Simulation summary

C4HfNbTa2 (space group P2/m, monoclinic), neutral tantalum-site vacancy (site 2 of 2), pure-element reservoirs, 32-atom supercell by PET-OMAD-S (machine-learned potential) → formation enthalpy 5.64 eV
dhcp Ag, (0001) face, 16.3-Å-thick slab by PET-OMAD-S (machine-learned potential) → surface energy per unit area 0.97 J m-2 [measured: Ag (Fm-3m): mean surface energy 1.14 J/m² (crystal-vapor)]
Al6As3P2Sb (space group Cm, monoclinic), neutral antimony-on-phosphorus antisite, 36 atoms per supercell by DFT (PBEsol) → mean outward relaxation of the nearest neighbours around the defect 0.207 angstrom, largest atomic shift in the host crystal 0.223 angstrom
Al4InSb5 (space group R3m, rhombohedral) by DFT (PBEsol) (remark: doubtful) → conduction-band effective mass 0.16 m_0
CaCl6Mg2, 2D sheet by DFT (PBEsol) → EA 2.71 eV
SSb4SeTe4 (space group Pm, monoclinic), 2D sheet, 2-layer slab by DFT-LDA (remark: doubtful) → EA 4.60 eV
AsPSnZn (space group Cc, monoclinic) by DFT (PBEsol) → conduction-band effective mass 0.03 m_0
SSeW (space group Imm2, orthorhombic), 2D sheet, 2-layer slab by r²SCAN+rVV10 → orientationally averaged effective hole mass (harmonic average) 0.992 m_0
Al2PAs (space group R3m), Ge substituting for As, 1 in 7 by LAK → theoretical widest band gap in the vicinity of the Fermi level 1.760 eV, theoretical HOMO-LUMO gap 0.000 eV
half-Heusler FeSbTa, (110) face, 10.5-Å-thick slab by DFT (PBEsol) (remark: doubtful) → vacuum work function 4.26 eV
HfS4Zr (space group Pc, monoclinic) by DFT (PBEsol) → theoretical E_gap 0.89 eV
MgCdS2 (space group P3m1), (11-20) surface, 12.2 Å film by HSE06@PBE → theoretical E_gap 3.25 eV
SSeSn (space group C2/m, monoclinic) by PET-OMat-S+D3(BJ) (machine-learned potential) → atomic volume 24.3 Å³/atom
BiSeTeTl (space group R3m, rhombohedral), (11-20) face, 8.7-Å-thick slab by optB88-vdW (remark: doubtful: it includes the strain energy of another functional's geometry) → surface energy per unit area 0.44 J m-2
SSe3W2 (space group P3m1, trigonal), neutral sulfur-on-tungsten antisite (next to 6 Se), pure-element reservoirs, 24-atom supercell by PBE+D3(BJ) → formation enthalpy 4.55 eV
hcp Co (space group P6_3/mmc, hexagonal), (0001) face, 15.8-Å-thick slab by DFT (PBEsol) → electronic DOS in a window of about ±0.2 eV centered on the Fermi energy 0.866 states/eV per atom, spin polarisation in the vicinity of the Fermi level -64.11 %, largest on-site spin moment 1.688 Bohr magnetons
KAlTi2O6 (space group Amm2), (110) surface, 6.4 Å film by DFT-LDA → EA 3.59 eV
AlGeKO4 (space group P6_3, hexagonal) by DFT (PBE) → E_f -2.28 eV atom⁻¹
AlLaNi4 (space group P-6m2, hexagonal), tin-on-aluminum substitution, 1 of 6 replaced by DFT (r2SCAN) (remark: doubtful: it includes the strain energy of another functional's geometry) → substitutional energy 0.72 eV
GeSiW (space group Cmcm, orthorhombic), (001) face, 4.6-Å-thick slab by PET-OMat-S (machine-learned potential) → surface energy per unit area 1.64 J m-2
Ga2SSe, neutral selenium-site vacancy in a sheet, 48 atoms per supercell by DFT (PBE) → valence band maximum below the vacuum level 5.52 eV
InSn, (010) film, about 10 Å thick ({110} on the underlying cubic axes) by DFT (PBE) (remark: doubtful) → electronic DOS in a window of about ±0.2 eV centered on the Fermi energy 0.463 states/eV per atom
GaInP2 (space group P3m1, trigonal), (11-20) face, 6.0-Å-thick slab by HSE06@PBE → EA 4.22 eV
Al11NiTi4 (space group P4mm, tetragonal), silicon-on-aluminum substitution (site 3 of 7), with 4.55% silicon by DFT (PBE) → electronic DOS in a window of about ±0.4 eV centered on the Fermi energy 0.513 states/eV per atom, spin polarisation in the vicinity of the Fermi level -0.81 %, cell spin magnetic moment 0.351 Bohr magnetons, largest on-site spin moment 0.069 Bohr magnetons